r2SCAN+rVV10 run on C12H14N2NiO4 (C2/c), (10-1) surface plane, half a plane of H termination above 0.5 H (out of C2H), half a plane of H, half a plane of N, half a plane of C, half a plane of CH, half a plane of H, half a plane of H, H, H, half a plane of CH, half a plane of C, half a plane of N, half a plane of H, C2H0.5 (out of C2H), O, half a plane of H and O, from the bulk band edges finished: E_vac − E_CBM = 2.94 eV